Simulation summary

We ran r²SCAN on r²SCAN+rVV10 geometries on a surface N atom (bonded to Si, and to Mo of the adsorbate; accepting an H bond from N; level with the adsorbate-free surface's top heavy atom) beside the adsorbed product of the step N-MoF5* + N2H4 → N-MoF4(NHNH2)* + HF (earlier: MoF6 binds at N-H and loses F as HF) on β-Si3N4(0001) with 6.0 NH2 and 6.0 NH per nm² (coverage 0.67 per nm²) (remark: the product may have lower forms) and found that its atoms-in-molecules (AIM) charge on N in the ground state is -1.48 e and its Bader charge on core-ionised N, counting the hole's positive charge is -1.26 e.

When gaseous GeH2F2⁺ (doublet, cation of: difluorogermane) is calculated with ωB97X-D3(BJ), the center-to-ligand d_min(Ge–H) is 1.516 Å, the maximum centre-to-ligand Ge–H distance is 2.012 Å, the Ge–F distance (center to ligand) is 1.672 Å, the F–Ge–F angle is 112 °, the smallest angle between Ge–F and Ge–H bonds at the same Ge atom is 93 ° and the largest angle subtended at Ge by F and H is 123 °.

When cymene adsorbed on Ru(10-11) (cymene: p-cymene) is calculated with detailed balance with unit sticking on r²SCAN+rVV10//rev-vdW-DF2 (remark: the same calculation in rev-vdW-DF2 missed its lab check on binding energies), the log10 of the rate constant for desorption in s⁻¹ at 200 °C is -17.7, the log10 of the rate constant for desorption in s⁻¹ at 300 °C is -11.3 and the log10 of the rate constant for desorption in s⁻¹ at 400 °C is -6.7.

When Cl-substituted m-ZrO2(-111), initially bare, with 6.8 O per nm² removed and 2 Cl added for each (surface unit cell of 1.33 nm²) is calculated with RPBE//r²SCAN+rVV10 (remark: a rebuilt layer, which a real surface needn't reach), the shift of the vacuum level from the unmodified surface, relative to the potential deep in the slab is 1.56 eV.

When an iron-for-aluminum substitution in wurtzite AlN in No. 186 (1 × 10^20 defects per cm^3, each with charge +1 and 4 unpaired electrons, no phonon scattering by free carriers) is calculated with HSE06 (partly with r²SCAN force constants) + T-matrix and Boltzmann transport (remark: the same calculation in r2SCAN missed its lab check on dopants that give free carriers; leaves out scattering by the defect's spin or reorientation), the mean inverse phonon lifetime at 2 THz from the defect mass difference alone is 0.15 ns⁻¹, the mean inverse phonon lifetime at 3 THz from the defect mass difference alone is 0.90 ns⁻¹, the mean inverse phonon lifetime at 4 THz from the defect mass difference alone is 3.8 ns⁻¹, the mean inverse phonon lifetime at 6 THz from the defect mass difference alone is 56 ns⁻¹, the mean inverse phonon lifetime at 8 THz from the defect mass difference alone is 52 ns⁻¹ and the mean inverse phonon lifetime at 12 THz from the defect mass difference alone is 41 ns⁻¹.

We ran rev-vdW-DF2 on free-standing 2H-MoS2 monolayer with an adsorbed Li atom (remark: depends on the cell's size; a carrier spreads over the cell; not checked against measurements) and found that its uncharged-defect formation energy (μ_Li from bulk bcc Li) is -0.26 eV.

When the band of the Ge-Cl stretch of Cl bonded to Ge (one mode per cell) at the reacting site before the step H* + Cl* → HCl(g) (at the two atoms of one dimer (Si-H and Ge-Cl)) on Si(001)-2×1 without spectator adsorbates (2.4 nm² supercell) is calculated with r²SCAN+rVV10, the band position (harmonic approximation) is 382 1/cm and the harmonic band position after H → D exchange is 381 1/cm.

We ran r²SCAN-D4/SMD//B3LYP-D4 on Si–C acid hydrolysis by H3O⁺(aq) in SiC or SiCO modeled as a Si(OH)3-CH(SiH3)2 cluster (microsolvated by 3 additional H2O, c(etchant) = 1 mol/L, dissociative path) (remark: this method missed its lab check; probably too high, as the hydronium must stay beside the bond) and found that its ΔG‡ at 25 °C (maximum rise in G from the reactants or any prior minimum) is 161.4 kJ/mol and its log₁₀(k_TST/s⁻¹) per bond (25 °C, [etchant] = 1 M) is -15.5.

When aqueous-phase Si–N bond cleavage by H2O, aided by F⁻, in the SiN_x model cluster SiF3-N(SiH3)2 (3 extra explicit H2O, [etchant] = 1 M, associative pathway) is calculated with ωB97M-V/SMD//B3LYP-D4 (remark: this method missed its lab check), the ΔG(separated reactants → adduct Int4) at 25 °C is -21.2 kJ/mol, the free-energy difference at 25 °C (fifth intermediate, an adduct, minus separated reactants) is 15.2 kJ/mol and the Gibbs free energy change from the separated reactants to the product complex at 25 °C is -31.4 kJ/mol.

When the reaction Ru(EtCp)2 → Ru(EtCp)* + EtCp* (Ru(EtCp)2 = bis(ethylcyclopentadienyl)ruthenium) at a full inhibitor layer of bis(dimethylamino)dimethylsilane (bound by SiMe2(NMe2)2 → SiC6H17N2* + ½ H2; 2.0 per nm²) on bare (110) face of molybdenum (surface cell area 1.54 nm², p = 10 Pa) is calculated with transition-state theory on optB88-vdW//r²SCAN+rVV10 (remark: not checked against measurements; from a constrained structure, not a true saddle; the inhibitors move aside, over an unknown barrier; the product can fall back, so it assumes a further step that takes 1 s; with estimated vibrations), the log10 of the site-normalised net rate (s⁻¹) at 150 °C, parallel reactions not considered is -6.9, the log10 of the site-normalised net rate (s⁻¹) at 250 °C, parallel reactions not considered is -8.2 and the log10 of the site-normalised net rate (s⁻¹) at 350 °C, parallel reactions not considered is -9.2.

When the reaction O-H* + Si(nBu)(OH)3 → O-Si(nBu)(OH)2* + H2O (Si(nBu)(OH)3 = butyltrihydroxysilane) on methylated amorphous SiO2 (a model of SiOCH), with 2.8 Si-CH3 and 1.4 OH per nm² (1.45 nm² cell) is calculated with r²SCAN+rVV10 (remark: one patch of a glass that a learned potential made; the slab may have a lower form), the Bader atomic charge of the H atom taking part in the reaction, at the transition state is 0.66 e and the Bader atomic charge of the Si atom taking part in the reaction, at the transition state is 3.22 e.

When the gas-phase reaction YMeCl2 → YCl2 + Me is calculated with a collision-limit estimate on PBE0-D3(BJ) (remark: not checked against measurements), the maximum possible log10 k∞ at 200 °C, k∞ in s⁻¹ is -13.1, the maximum possible log10 k∞ at 300 °C, k∞ in s⁻¹ is -7.8 and the maximum possible log10 k∞ at 400 °C, k∞ in s⁻¹ is -4.1.

We ran DFT-r2SCAN on an O atom (bonded to 2 Ga and 1 Zn at 1.82 to 2.06 Å) in amorphous InGaZnO4 (defect-free, quenched sample 4) (remark: such values missed their lab check; a learned potential made the glass) and found that its ¹⁷O quadrupole coupling constant (C_Q) is 4.90 MHz and its asymmetry parameter of the nuclear quadrupole interaction is 0.48.

When Zn(C2H5)(hfac) adsorbed on Ir(111) (hfac: hexafluoroacetylacetonate) is calculated with r²SCAN+rVV10//rev-vdW-DF2 (remark: the same calculation in rev-vdW-DF2 missed its lab check; some starts fell apart, so it may be short-lived), the binding energy to the surface (negative if bound) is -3.47 eV and the formation energy relative to Zn(s), CH4(g), H2O(g), HF(g) and H2(g) is 8.81 eV.

We ran rev-vdW-DF2//r²SCAN+rVV10 on the reaction 1/2 F2(g) → F(surface) on initially bare TiN(100), after adsorbing 11.2 F per nm² (0.71 nm² cell) (remark: not checked against measurements; the slab may be too thin) and found that its integral reaction energy at this coverage, averaged from zero coverage is -3.99 eV and its avg. reaction energy, initial coverage 8.4 nm⁻², final coverage as stated is -3.79 eV.

When a single Cu adatom on a pseudomorphic Zn monolayer on Cu(100) is calculated with DFT-PBEsol (remark: not checked against measurements; the added element's arrangement is assumed), the activation energy for adatom hopping along the easiest direction is 0.183 eV and the adatom–surface atom exchange barrier, Eex is 0.249 eV.

We ran transition-state theory on rev-vdW-DF2//r²SCAN+rVV10 (no better than guessing on published processes) on the initial uptake of tricarbonyl(trimethylenemethane)ruthenium after the inhibitor aniline (100 Pa; a layer with a one-molecule gap in each cell wherever it stays) on native copper oxide, modeled as Cu2O(100) with 5.6 bridging OH groups per nm², versus amorphous SiO2 with 4.1 OH groups per nm² (precursor pressure of 10 Pa) (remark: this method missed its lab check on sticking probabilities; first steps on ideal surfaces, not a film's selectivity; one patch of a glass that a learned potential made; the limits are for a further step that takes 1 s or no time; the reference surface relaxed to a lower form; the slab has a lower form; this approach missed its lab check on selectivity; uptake on oxidised Cu is rough) and found that its lower limit of log10 of the uptake rate on oxidised Cu over that on SiO2 at 250 °C is -11.8, its lower limit of log10 of the uptake rate on oxidised Cu over that on SiO2 at 350 °C is -9.9, its upper bound of the log10 uptake-rate ratio of oxidised Cu to SiO2 at 250 °C is -9.5 and its upper bound of the log10 uptake-rate ratio of oxidised Cu to SiO2 at 350 °C is -5.8.

When O interstitial in amorphous In-Ga-O (In:Ga = 1:1) (at a site where it rests at charge 0 as a peroxide ion, with O bonded to Ga at 1.96 Å, Ga at 2.01 Å, and O bonded to Ga at 1.89 Å) is calculated with DFT-HSE06 (remark: a learned potential made the glass; not checked against measurements, and a related check on crystals missed; one site in one model), the (-2/0) transition level above the valence band is 1.67 eV.

When an ordered monolayer of the thiol C2H6S (R-SH → RS* + H*, R = ethyl, H* on a surface anion) on unmodified HfO2(001) in the monoclinic phase (molecular coverage 3.79 nm⁻², 1 per periodic cell) is calculated with r²SCAN+rVV10 on rev-vdW-DF2 geometries (remark: not checked against measurements), the grafting energy per molecule from the vapour onto the ungrafted surface (favourable when negative) is -1.82 eV.

We ran r²SCAN+rVV10 on an O atom (bonded to C and Si, and to W of the surface) of intact adsorbed SiMe3(OMe) on adsorbate-free W (110) facet (θ = 0.88 nm⁻²) and found that its oxygen–carbon bond length is 1.44 Å, its oxygen–silicon bond length is 1.72 Å, its d(O–W_surf) is 2.30 Å and its Δz above the uppermost heavy atom of the adsorbate-free surface is 2.4 Å.

When As1 La1 Pd1 in No. 194 is calculated with DFT-r2SCAN, the cell parameter a is 4.405 Å and the cell length c is 8.013 Å.

We ran ωB97M-V//ωB97X-D3(BJ) on gaseous HfCl3(OiPr) (name: trichloro(isopropoxo)hafnium) (remark: not checked against measurements) and found that its ionisation energy (vertical) is 10.96 eV, its adiabatic ionization energy is 10.11 eV, its EA (adiabatic) is 0.61 eV and its E(neutral) − E(anion) at the anion's equilibrium geometry is 2.03 eV.

We ran scalar-relativistic CCSD(T) on a neutral S atom interacting with a neutral Nb atom in vacuum (lowest electronic state found, relative to the separated-atom limit) (remark: not checked against measurements) and found that its interaction potential at an internuclear distance of 1.2 Å is 45.57 eV, its interaction potential at an internuclear distance of 1.3 Å is 28.04 eV, its interaction potential at an internuclear distance of 1.4 Å is 16.17 eV, its interaction potential at an internuclear distance of 1.5 Å is 8.152 eV, its interaction potential at an internuclear distance of 1.6 Å is 2.753 eV and its interaction potential at an internuclear distance of 1.8 Å is -3.104 eV.

We ran r²SCAN+rVV10 on acetylacetone (enol) adsorbed on bare Rh(111) (coverage 1.01 per nm², intact) and found that its E_def,surf is 0.30 eV, its adsorbate deformation energy is 1.74 eV, its adsorbate-surface interaction energy relative to the deformed fragments is -4.05 eV and its Ec^nl contribution to E_ads is -0.77 eV.